Crystal	Space group	Functional	Result
Cr3FeS4	I-42m	TM	electronic density of states near the Fermi level (within about 0.2 eV) 0.881 states/eV per atom; spin polarization near the Fermi level 34.13 %; largest local spin magnetic moment μ_spin 3.040 μ_B
Ag3Pt4Cu	P3m1	MS-B86bl	electronic density of states near the Fermi level (within about 0.2 eV) 0.903 states/eV per atom